First-principles data

Crystal  Symmetry  Functional  Result
SbPS  P1  r²SCAN+rVV10  elastic stiffness constant C44 14.6 GPa; elastic stiffness constant C55 25.9 GPa; elastic stiffness constant C66 10.1 GPa; elastic stiffness constant C14 -6.6 GPa; elastic stiffness constant C15 1.9 GPa; elastic stiffness constant C16 -0.2 GPa
Ni2MnV3(PO4)6  P1  r²SCAN+U  elastic stiffness constant C44 65.9 GPa; elastic stiffness constant C55 53.5 GPa; elastic stiffness constant C66 53.0 GPa; elastic stiffness constant C14 1.7 GPa; elastic stiffness constant C15 -15.9 GPa; elastic stiffness constant C16 8.0 GPa
Zr6RhTe2  P-62m  DFT-r2SCAN  elastic stiffness constant C11 199 GPa; elastic stiffness constant C12 84.6 GPa; elastic stiffness constant C13 87.6 GPa; elastic stiffness constant C33 185 GPa; elastic stiffness constant C44 70.8 GPa
FePd3Al4  P4/mmm  DFT-r2SCAN  elastic stiffness constant C11 219 GPa; elastic stiffness constant C12 113 GPa; elastic stiffness constant C13 137 GPa; elastic stiffness constant C33 215 GPa; elastic stiffness constant C44 101 GPa; elastic stiffness constant C66 103 GPa
Zr3SnS  Pnma  DFT-r2SCAN  elastic stiffness constant C11 165 GPa; elastic stiffness constant C12 103 GPa; elastic stiffness constant C13 81.8 GPa; elastic stiffness constant C22 178 GPa; elastic stiffness constant C23 92.6 GPa; elastic stiffness constant C33 213 GPa
YPdAuZn  R3m  DFT-r2SCAN  elastic stiffness constant C11 163 GPa; elastic stiffness constant C12 90.9 GPa; elastic stiffness constant C13 70.7 GPa; elastic stiffness constant C33 103 GPa; elastic stiffness constant C44 32.2 GPa; elastic stiffness constant C14 11.4 GPa
NbNi6Zn5  P2/m  DFT-r2SCAN  elastic stiffness constant C44 85.9 GPa; elastic stiffness constant C55 28.9 GPa; elastic stiffness constant C66 89.4 GPa; elastic stiffness constant C15 -22.5 GPa; elastic stiffness constant C25 24.3 GPa; elastic stiffness constant C35 0.9 GPa
C31H32BrN3O3  P1  r²SCAN+rVV10  elastic stiffness constant C24 -2.4 GPa; elastic stiffness constant C25 1.0 GPa; elastic stiffness constant C26 1.7 GPa; elastic stiffness constant C34 0.8 GPa; elastic stiffness constant C35 0.6 GPa; elastic stiffness constant C36 1.3 GPa
Sr2Bi2Ti2OF2  I4/mmm  DFT-r2SCAN  elastic stiffness constant C11 134 GPa; elastic stiffness constant C12 59.2 GPa; elastic stiffness constant C13 44.0 GPa; elastic stiffness constant C33 77.7 GPa; elastic stiffness constant C44 45.1 GPa; elastic stiffness constant C66 48.8 GPa
La4PTeS2  P2/m  r²SCAN+rVV10  elastic stiffness constant C46 26.5 GPa
Ba6S5  C2/m  r²SCAN+rVV10  elastic stiffness constant C44 28.3 GPa; elastic stiffness constant C55 28.5 GPa; elastic stiffness constant C66 21.4 GPa; elastic stiffness constant C15 -9.3 GPa; elastic stiffness constant C25 9.5 GPa; elastic stiffness constant C35 0.2 GPa
Mg2Ir2Sn  Immm  DFT-r2SCAN  elastic stiffness constant C44 23.2 GPa; elastic stiffness constant C55 49.0 GPa; elastic stiffness constant C66 68.8 GPa